Relaxed structures from a DFT study of these cases:
- tricarbonyl(trimethylenemethane)ruthenium adsorbed on a full inhibitor layer of thiophene (bound by thiophene → C4H3S* + ½ H2; 4.7 per nm²) on bare Cu(111)
- the reaction [C4H3S]* + Ru(tmm)(CO)3 → [C4H3S]Ru(tmm)(CO)2* + CO (Ru(tmm)(CO)3 = tricarbonyl(trimethylenemethane)ruthenium) at a full inhibitor layer of thiophene (bound by thiophene → C4H3S* + ½ H2; 4.7 per nm²) on bare Cu(111)
- tricarbonyl(trimethylenemethane)ruthenium adsorbed on a full inhibitor layer of thiophene (bound by thiophene → C4H3S* + ½ H2; 4.7 per nm²), less one molecule per cell, on bare Cu(111)
- the reaction [C4H3S]* + Ru(tmm)(CO)3 → [C4H3S]Ru(tmm)(CO)2* + CO (Ru(tmm)(CO)3 = tricarbonyl(trimethylenemethane)ruthenium) at a full inhibitor layer of thiophene (bound by thiophene → C4H3S* + ½ H2; 4.7 per nm²), less one molecule per cell, on bare Cu(111)
- the reaction Ru(tmm)(CO)3 → Ru(tmm)(CO)2* + CO* (Ru(tmm)(CO)3 = tricarbonyl(trimethylenemethane)ruthenium) at a full inhibitor layer of thiophene (bound by thiophene → C4H3S* + ½ H2; 4.7 per nm²), less one molecule per cell, on bare Cu(111)

They can include metastable forms and reference structures, such as a clean host or a free molecule. Learned potentials proposed many of the starting structures, and made any amorphous part.

A slab (C31Cu108H24O3RuS6), relaxed in r2SCAN+rVV10 with the first 54 atoms held:
173
Lattice="13.0813 0 0 -6.5407 11.3288 0 0 0 27.5" pbc="T T F"
Cu 2.907 0 6
Cu 7.267 0 6
Cu 11.628 0 6
Cu 0.727 1.259 6
Cu 5.087 1.259 6
Cu 9.448 1.259 6
Cu -1.454 2.518 6
Cu 2.907 2.518 6
Cu 7.267 2.518 6
Cu 0.727 3.776 6
Cu 5.087 3.776 6
Cu 9.448 3.776 6
Cu -1.454 5.035 6
Cu 2.907 5.035 6
Cu 7.267 5.035 6
Cu -3.634 6.294 6
Cu 0.727 6.294 6
Cu 5.087 6.294 6
Cu -1.454 7.553 6
Cu 2.907 7.553 6
Cu 7.267 7.553 6
Cu -3.634 8.811 6
Cu 0.727 8.811 6
Cu 5.087 8.811 6
Cu -5.814 10.07 6
Cu -1.453 10.07 6
Cu 2.907 10.07 6
Cu 1.454 0 8.055
Cu 5.814 0 8.055
Cu 10.174 0 8.055
Cu -0.727 1.259 8.055
Cu 3.634 1.259 8.055
Cu 7.994 1.259 8.055
Cu 1.454 2.518 8.055
Cu 5.814 2.518 8.055
Cu 10.174 2.518 8.055
Cu -0.727 3.776 8.055
Cu 3.634 3.776 8.055
Cu 7.994 3.776 8.055
Cu -2.907 5.035 8.055
Cu 1.454 5.035 8.055
Cu 5.814 5.035 8.055
Cu -0.727 6.294 8.055
Cu 3.634 6.294 8.055
Cu 7.994 6.294 8.055
Cu -2.907 7.553 8.055
Cu 1.454 7.553 8.055
Cu 5.814 7.553 8.055
Cu -5.087 8.811 8.055
Cu -0.727 8.811 8.055
Cu 3.634 8.811 8.055
Cu -2.907 10.07 8.055
Cu 1.454 10.07 8.055
Cu 5.814 10.07 8.055
Cu 2.175 1.245 10.079
Cu 6.538 1.253 10.063
Cu 10.892 1.276 10.117
Cu -0.026 2.514 10.079
Cu 4.338 2.509 10.091
Cu 8.733 2.482 10.119
Cu 2.175 3.744 10.096
Cu 6.537 3.768 10.073
Cu 10.895 3.778 10.095
Cu 4.359 5.03 10.072
Cu 8.714 5.031 10.082
Cu -0.017 5.057 10.146
Cu -2.178 6.271 10.149
Cu 2.169 6.289 10.082
Cu 6.546 6.3 10.091
Cu -0.021 7.528 10.122
Cu 4.339 7.548 10.148
Cu 8.695 7.565 10.137
Cu -2.196 8.786 10.073
Cu 2.199 8.811 10.129
Cu 6.536 8.803 10.102
Cu -0.002 10.046 10.062
Cu 4.352 10.042 10.128
Cu -2.213 11.32 10.09
Cu 2.19 11.313 10.082
Cu 6.541 11.298 10.087
Cu -4.341 10.059 10.206
Cu -1.457 10.086 12.045
Cu 11.652 0.012 12.069
Cu 0.689 1.257 12.05
Cu 5.121 1.257 12.07
Cu 7.246 2.509 12.106
Cu 0.749 3.764 12.063
Cu 5.097 3.75 12.11
Cu 9.382 3.768 12.1
Cu 2.939 4.974 12.061
Cu 7.236 4.999 12.121
Cu 5.071 6.222 12.09
Cu 9.375 6.249 12.1
Cu 0.705 8.839 12.069
Cu 0.676 11.321 12.053
Cu 9.43 1.229 12.22
Cu -1.46 2.532 12.208
Cu 2.893 2.497 12.214
Cu 0.746 6.292 12.23
Cu 2.872 7.53 12.223
Cu 7.209 7.508 12.221
Cu -1.461 7.555 12.196
Cu -3.585 8.788 12.25
Cu 5.086 8.815 12.2
Cu -5.818 10.082 12.174
Cu 2.889 10.1 12.24
Cu 2.9 0.058 12.267
Cu -1.496 4.993 12.267
C 9.402 0.024 13.877
C 2.823 1.378 13.9
C -1.581 3.619 13.886
C 1.784 6.896 13.88
C -2.362 8.249 13.864
C 6.424 8.315 13.852
H -1.583 10.22 14.405
H 0.735 1.274 14.528
H 0.46 4.101 14.494
H 4.502 7.477 14.474
H 4.923 11.114 14.541
H 0.792 8.718 14.558
C 5.351 8.104 14.724
C -1.962 9.26 14.743
S 7.561 9.353 14.687
S 7.911 0.252 14.766
C 1.778 1.332 14.828
S 4.305 1.498 14.82
S 10.037 3.381 14.812
C -0.565 3.923 14.798
S 2.594 5.618 14.765
S -2.878 6.899 14.838
C 1.339 7.82 14.83
C 3.883 11.252 14.823
H 5.093 4.072 15.626
H 5.602 5.844 15.599
C 5.738 4.853 16.01
C 5.46 8.742 15.979
C -0.96 3.968 16.149
C -2.089 8.951 16.11
C 6.613 9.47 16.11
C 10.014 0.012 16.168
C 2.167 1.371 16.182
C 1.64 7.507 16.17
C 8.66 0.186 16.301
C 3.529 1.448 16.34
C 10.786 3.695 16.314
C 2.329 6.325 16.298
C -2.578 7.684 16.321
C 7.023 4.498 16.514
H 7.623 6.568 16.748
H 4.706 8.663 16.749
H 6.47 2.428 16.801
H -1.827 9.634 16.909
H 1.471 1.356 17.012
H -0.283 4.186 16.966
H 1.359 8.129 17.01
H 6.962 10.033 16.963
H 4.153 11.283 17.009
C 7.737 5.565 17.143
H 8.088 0.282 17.212
C 7.081 3.237 17.184
H 10.234 3.627 17.239
H 2.684 5.849 17.2
H 4.087 1.489 17.263
H -2.753 7.189 17.264
H 8.675 5.346 17.636
H 7.999 2.941 17.678
Ru 5.939 4.838 18.267
C 4.337 3.897 18.711
C 5.215 6.551 18.7
O 3.36 3.37 18.999
O 4.79 7.57 19.006
C 6.82 4.58 19.942
O 7.385 4.405 20.922

A slab (C24Cu108H18S6), relaxed in r2SCAN+rVV10 with the first 54 atoms held:
156
Lattice="13.0813 0 0 -6.5407 11.3288 0 0 0 25" pbc="T T F"
Cu 2.907 0 6
Cu 7.267 0 6
Cu 11.628 0 6
Cu 0.727 1.259 6
Cu 5.087 1.259 6
Cu 9.448 1.259 6
Cu -1.454 2.518 6
Cu 2.907 2.518 6
Cu 7.267 2.518 6
Cu 0.727 3.776 6
Cu 5.087 3.776 6
Cu 9.448 3.776 6
Cu -1.454 5.035 6
Cu 2.907 5.035 6
Cu 7.267 5.035 6
Cu -3.634 6.294 6
Cu 0.727 6.294 6
Cu 5.087 6.294 6
Cu -1.454 7.553 6
Cu 2.907 7.553 6
Cu 7.267 7.553 6
Cu -3.634 8.811 6
Cu 0.727 8.811 6
Cu 5.087 8.811 6
Cu -5.814 10.07 6
Cu -1.453 10.07 6
Cu 2.907 10.07 6
Cu 1.454 0 8.056
Cu 5.814 0 8.056
Cu 10.174 0 8.056
Cu -0.727 1.259 8.056
Cu 3.634 1.259 8.056
Cu 7.994 1.259 8.056
Cu 1.454 2.518 8.056
Cu 5.814 2.518 8.056
Cu 10.174 2.518 8.056
Cu -0.727 3.776 8.056
Cu 3.634 3.776 8.056
Cu 7.994 3.776 8.056
Cu -2.907 5.035 8.056
Cu 1.454 5.035 8.056
Cu 5.814 5.035 8.056
Cu -0.727 6.294 8.056
Cu 3.634 6.294 8.056
Cu 7.994 6.294 8.056
Cu -2.907 7.553 8.056
Cu 1.454 7.553 8.056
Cu 5.814 7.553 8.056
Cu -5.087 8.811 8.056
Cu -0.727 8.811 8.056
Cu 3.634 8.811 8.056
Cu -2.907 10.07 8.056
Cu 1.454 10.07 8.056
Cu 5.814 10.07 8.056
Cu 2.175 1.243 10.081
Cu 6.54 1.249 10.06
Cu 10.892 1.273 10.118
Cu -0.029 2.516 10.081
Cu 4.339 2.507 10.087
Cu 8.738 2.481 10.127
Cu 2.173 3.744 10.09
Cu 6.537 3.763 10.07
Cu 10.893 3.777 10.1
Cu 4.36 5.03 10.071
Cu 8.717 5.026 10.085
Cu -0.018 5.056 10.144
Cu 2.167 6.288 10.082
Cu 6.545 6.299 10.087
Cu -0.023 7.528 10.125
Cu 8.693 7.565 10.136
Cu -2.197 8.786 10.073
Cu 2.197 8.806 10.131
Cu 6.535 8.803 10.103
Cu -0.004 10.043 10.064
Cu 4.355 10.034 10.136
Cu -2.213 11.316 10.094
Cu 2.191 11.31 10.083
Cu 6.536 11.306 10.081
Cu -2.179 6.275 10.151
Cu 4.337 7.547 10.151
Cu -4.339 10.065 10.194
Cu 11.653 0.004 12.073
Cu 0.688 1.268 12.052
Cu 5.121 1.254 12.065
Cu 7.248 2.501 12.098
Cu 5.098 3.745 12.105
Cu 0.748 3.77 12.064
Cu 9.385 3.769 12.124
Cu 2.94 4.972 12.055
Cu 7.234 4.995 12.106
Cu 5.073 6.22 12.091
Cu 9.376 6.252 12.097
Cu 0.704 8.834 12.072
Cu -5.817 10.102 12.14
Cu -1.46 10.083 12.056
Cu 0.673 11.314 12.055
Cu 9.434 1.205 12.222
Cu -1.456 2.529 12.211
Cu 2.891 2.501 12.195
Cu 0.743 6.296 12.23
Cu 2.874 7.515 12.237
Cu 7.213 7.509 12.222
Cu -1.466 7.57 12.208
Cu -3.602 8.806 12.232
Cu 5.098 8.792 12.229
Cu 2.89 10.079 12.235
Cu 2.909 0.067 12.29
Cu -1.49 5.002 12.252
C 2.782 1.342 13.905
C -1.682 3.564 13.89
C 1.812 6.856 13.891
C 6.374 8.243 13.875
C -2.405 8.31 13.855
C 2.854 11.307 13.88
H 0.676 1.227 14.478
H -1.639 10.265 14.475
H 0.266 4.261 14.581
H 4.679 7.095 14.624
H 0.836 8.672 14.604
H 4.89 10.937 14.568
S 9.882 3.333 14.732
S 7.43 9.404 14.652
S 7.904 0.263 14.752
C 1.698 1.432 14.787
S 4.21 1.762 14.826
C -0.769 4.057 14.827
S 2.555 5.519 14.75
S -2.994 6.952 14.774
C 5.443 7.834 14.832
C -2.042 9.301 14.774
C 3.856 11.132 14.837
C 1.349 7.75 14.86
C 2.016 1.813 16.105
C -1.284 4.25 16.126
C 5.578 8.444 16.099
C -2.252 8.968 16.125
C 10.472 3.911 16.229
C 1.586 7.37 16.197
C 6.614 9.341 16.156
C 3.432 11.22 16.178
C 8.627 0.138 16.296
C 3.363 2.024 16.285
C 2.239 6.166 16.302
C -2.771 7.704 16.287
H 1.278 1.938 16.888
H 4.928 8.223 16.937
H -0.693 4.63 16.951
H 1.282 7.963 17.05
H -2.031 9.635 16.95
H 6.959 9.923 16.998
H 4.097 11.11 17.025
H 9.837 3.942 17.102
H 8.048 0.262 17.2
H 3.875 2.327 17.186
H 2.541 5.642 17.197
H -3.015 7.195 17.207
